First-principles data

[r²SCAN] intermetallic CsAu (P-43n): magnetic moment = 0.00 μB per atom
[r²SCAN] sodium lanthanum iron oxide (NaLaFe2O6) (R32): magnetic moment = 0.76 μB per atom
[r²SCAN] copper tantalum oxide (Cu2TaO3) (P2/c) (remark: the magnetic order is undecided): magnetic moment = 0.04 μB per atom
[HSEsol] calcium bismuth bromide (Ca21Bi8Br18) (Fm-3m): magnetic moment = 0.00 μB per atom
[r²SCAN] calcium indium germanide (CaIn3Ge4) (P3): magnetic moment = 0.00 μB per atom
[r²SCAN+rVV10] ruthenium telluride (Ru3Te5) (Cm): magnetic moment = 0.00 μB per atom
[r²SCAN] barium copper selenide (Ba2Cu2Se3) (C2/m): magnetic moment = 0.00 μB per atom
[r²SCAN+rVV10] BTe (P-3): magnetic moment = 0.00 μB per atom
[r²SCAN] iron tantalum oxide (Fe6Ta4O19) (P-31m): magnetic moment = 0.00 μB per atom
[r²SCAN] Al2BN3 (R3m): magnetic moment = 0.00 μB per atom
[r²SCAN+rVV10] ScCoBi7 (P3m1): magnetic moment = 0.00 μB per atom
[r²SCAN] LiTiC2N4 (R-3m) (remark: the magnetic order is undecided): magnetic moment = 0.12 μB per atom
[r²SCAN] Cu5ScO4 (P4/mmm): magnetic moment = 0.00 μB per atom
[PBEsol] Nb3Fe2Co4Al3 (P-3m1): magnetic moment = 0.33 μB per atom
[r²SCAN] intermetallic Cu6ZnSn (P4/mmm): magnetic moment = 0.00 μB per atom
[r²SCAN+rVV10] hafnium titanium selenide (HfTi2Se4) (Pnnm): magnetic moment = 0.00 μB per atom
[r²SCAN+rVV10] La2SiN2S2 (P-1): magnetic moment = 0.00 μB per atom
[r²SCAN+rVV10] GeSb2O7 (Pnma): magnetic moment = 0.00 μB per atom
[r²SCAN+rVV10] WC-type MoP: magnetic moment = 0.00 μB per atom
[r²SCAN] manganese iron silicide (Mn3FeSi6) (Pcc2) (remark: the magnetic order is undecided): magnetic moment = 0.00 μB per atom
[r²SCAN] α-BeSO4: magnetic moment = 0.00 μB per atom
[r²SCAN] Mg2IrO4 (Imma): magnetic moment = 0.00 μB per atom
[r²SCAN] intermetallic Tc3Sn (Pmmn) (remark: the magnetic order is undecided): magnetic moment = 0.00 μB per atom
[r²SCAN+U] NiGaO3 (R3): magnetic moment = 0.20 μB per atom